Na3Sr3Sb2P [P-62m] by r²SCAN+rVV10 → valence-band separation E_v1 − E_v2 0.23 eV
Sr2AgSn3 [Cm] by DFT-r2SCAN → ρ × λ (worst axis) 59.6 ×10⁻¹⁶ Ω m²
Cr5Si3B [P63/mcm] by DFT-r2SCAN → electric field gradient (EFG) V_zz at silicon nuclei -3.38 ×10²¹ V/m², (V_xx − V_yy)/V_zz at the Si site 0.88, electric field gradient (EFG) V_zz at boron nuclei 0.56 ×10²¹ V/m², (V_xx − V_yy)/V_zz at the B site 0.00, B NQCC (absolute value) 0.546 MHz, position of the highest-frequency peak in the boron NQR spectrum 0.273 MHz
Zr2Ag3Au2 [Cmmm] by DFT-r2SCAN → interband imaginary permittivity ε″ at 0.5 eV 86, interband imaginary permittivity ε″ at 0.75 eV 59, interband imaginary permittivity ε″ at 1 eV 39, interband imaginary permittivity ε″ at 1.25 eV 30, interband imaginary permittivity ε″ at 1.5 eV 30, interband imaginary permittivity ε″ at 2 eV 16
RbFe(HPO3)2 [P63mc] by r²SCAN+U → E(VB) − E(VB−1) in the spin channel of the valence-band maximum 0.00 eV
SrIrZnGa2 [P4/mmm] by DFT-r2SCAN → real part ε_1 of the complex permittivity for 633 nm light 13, imaginary dielectric function ε_2(633 nm) 10
Ni2AlSi3 [C222_1] by DFT-r2SCAN → mean Ni Bader volume 14.8 Å3, mean Al Bader volume 5.2 Å3, mean Si Bader volume 14.2 Å3
Li2CaUCl8 [P-1] by r²SCAN+U shifted to the HSE06 gap → index of refraction at 39° to the b-axis for a wavelength of 589 nm 1.66, RI at 589 nm (17° from the c axis) 1.71, index of refraction at 36° to the a-axis for a wavelength of 589 nm 1.72
BaGa [Pnma] by DFT-r2SCAN → unscreened Drude ħω_p 2.04 eV, lowest bare plasma energy over all polarisations 1.41 eV, lowest plasmon energy ħω_pl 9.49 eV, solar energy absorption of an opaque layer 51 %, luminous transmittance of a 10 nm thick film 26 %, width of the photon-energy range with hyperbolic dispersion 0.00 eV
Nb2V3Si [P6_3/mmc] by DFT-r2SCAN → niobium 4d occupation number per atom 4.3, occupied Nb 4d band centre relative to E_F -1.77 eV, vanadium 3d occupation number per atom 4.0, occupied V 3d band centre relative to E_F -1.46 eV, silicon 3p occupation number per atom 3.0, occupied Si 3p band centre relative to E_F -3.54 eV
TiH2Cl3 [P63/mmc] by r²SCAN+U+rVV10 → E_above_hull 28 meV atom⁻¹, density 2.10 g/cc
La2AgGaS5 [Cmc2_1] by DFT-r2SCAN → m_e* (DOS) 1.3 m_e, effective density of states for electrons at T = 300 K 3.7e+19 per cm³, gap to the next-higher conduction band 0.15 eV, effective mass of holes 3.0 m_e, hole DOS mass m_dh 7.7 m_e, valence band effective density of states N_v at 300 K 5.4e+20 per cm³
CsLaTeCl2 [Cmcm] by r²SCAN+rVV10 → electron band mass 0.44 m_e
YNiGa5 [P4/mmm] by DFT-r2SCAN → calculated energy gap 0.00 eV
Ba2LaAl2P4 [C2/m] by r²SCAN+rVV10 → volume per atom 25.5 Å³ per atom
BaCaNi4Ge2 [P-6m2] by DFT-r2SCAN → calculated energy gap 0.00 eV
Ni3Ti-type HfPd3 by DFT-r2SCAN → mean net atomic charge of Hf from Bader analysis 1.86 e, mean net atomic charge of Pd from Bader analysis -0.62 e
YPtCuSn2 [I-4m2] by DFT-r2SCAN → E_f -0.53 eV atom⁻¹
K3DyOs2O9 [P-3m1] by DFT-r2SCAN (remark: 4f levels left out) → DOS at E_F with SOC 0.24 per eV per atom
PtAg2Au5 [Pbam] by DFT-r2SCAN → ratio of absorption cross-section to particle volume for a small sphere suspended in water at wavelengths of 400 to 700 nm 24 μm²/μm³, ratio of absorption cross-section to particle volume for a small sphere suspended in water at wavelengths of 700 to 1350 nm 3.9 μm²/μm³
Ba3Zn2Al4 [P-6m2] by DFT-r2SCAN → mean Ba Bader volume 31.1 Å3, mean Zn Bader volume 30.1 Å3, mean Al Bader volume 30.5 Å3
Ba3Fe(BO3)3 [R-3] by DFT-HSE06 → calculated energy gap 3.72 eV
Na5OsO6 [C2/m] by DFT-r2SCAN → absolute local spin moment on Os including SOC 0.37 Bohr magnetons
TlCeZnSe3 [Cmcm] by r²SCAN+rVV10 → zinc 3d occupation number per atom 10, DOS-weighted average of E − E_VBM over occupied Zn 3d states -7.71 eV, selenium 4p occupation number per atom 4.7, DOS-weighted average of E − E_VBM over occupied Se 4p states -2.97 eV